hybrid DFT (HSE06) predicts that Sb substituting for Ir in NiAs-type IrSn (P63/mmc) (5.56% Sb) has a DOS within ~0.4 eV of EF of 0.313 states/eV per atom.

When As2Te3 (C2/m) is measured, the band gap is 1.0 eV (298 K). HSE06+D3(BJ) predicts that beta-As2Te3 (R-3m) has a computed largest gap near EF of 0.472 eV and a computed occupied-unoccupied gap of 0.472 eV.